DFT results

The (110) face of Sr₅MgIn₄ (space group P4/mmm, #123) (film 11.4 angstroms in thickness) was studied in r²SCAN, where its mean nearest-neighbour distance equals 3.440 angstrom, its slab thickness between the outermost nuclei equals 9.184 angstrom and its shortest interatomic distance equals 3.395 angstrom.